We ran r2SCAN on rutile SnO$_2$ (+1.2% biaxial strain in the (110) plane) (remark: without LO-TO splitting) and found that its highest optical phonon frequency at Γ is 744 cm⁻¹. In the lab, unstrained SnO2 (rutile, P42/mnm) shows a highest zone-centre phonon of 777 cm⁻¹ (single crystal, B2g mode).
When Ge4S5Te3 (space group P3m1) is calculated with r2SCAN+rVV10, the average volume per atom is 22.6 Å³ per atom.